First-principles data

Ni₃Cd₂Ga intermetallic (space group P4/mmm, #123) / MACE-MPA-0 (machine-learned potential) / stiffness matrix element C44: 70.13 GPa / Poisson's ratio (Hill): 0.343 / polycrystalline longitudinal sound velocity: 4.294 km s⁻¹ / polycrystalline shear wave velocity: 2.099 km s⁻¹ / Θ_D (elastic): 288.7 K